DFT results

Q: What does DFT (PBEsol) give for a Bi atom occupying a Cu lattice site (Bi_Cu) in a sheet of copper(II) oxide (Bi doping level: 5.56%)?
A: The near-Fermi-level density of states (DOS, window half-width ≈ 0.4 eV) is 0.410 states/eV per atom.

Q: What does rev-vdW-DF2 give for Ir₃Al in Pm-3m?
A: The near-Fermi-level density of states (DOS, window half-width ≈ 0.4 eV) is 0.931 states/eV per atom.

Q: What does DFT (PBE) give for a (1 1 0)-oriented surface of lutetium niobate in I4₁/amd (10.1 Å thin film)?
A: The E_vac − E_VBM is 7.23 eV.

Task: estimate the DFT (PBEsol) result for a (1 1 0)-oriented surface of ordered Hf₀.₅Ti₀.₅N in P4/mmm (4.4 Å thin film).
Answer: vacuum work function 2.66 eV

Q: What does MACE-MPA-0 (machine-learned potential) give for a neutral Al-on-Ga antisite (site 1 of 2) in GaAl2N3 in P3m1 (48-atom cell, from the pure elements)?
A: The formation energy E_f is -1.88 eV.

Task: estimate the PBE+D3(BJ) result for a free-standing 2D crystal of MoSTe in R3m (layer count 4).
Answer: mean nearest-neighbour (NN) spacing 2.516 angstrom, vertical height h between the lowest and highest atoms 22.70 angstrom and mean layer spacing 6.437 angstrom

Task: estimate the DFT (r2SCAN) result for ordered ZnSe₀.₅Te₀.₅ in P3m1.
Answer: theoretical energy band gap 1.01 eV
When ZnSe0.5Te0.5 (alloy, F-43m) is measured, the band gap is 2.3 eV.

Task: estimate the DFT (PBEsol) result for MgCdZnO₃ in P3m1.
Answer: mean atomic volume 10.7 Å3/atom